| Formula | Space group | System | Method | Remark | Result |
|---|---|---|---|---|---|
| MoTiN₂ | P3̄m1, No. 164 | - | DFT (LDA) | - | mean atomic volume 9.4 Å³/atom |
| PtHfS₄ | P2/m, No. 10 | uniaxial ε_[001] = +1.6%, ε⊥ = 0 | DFT (LDA) | doubtful | hole effective mass (harmonic mean over directions) 0.624 m_0 |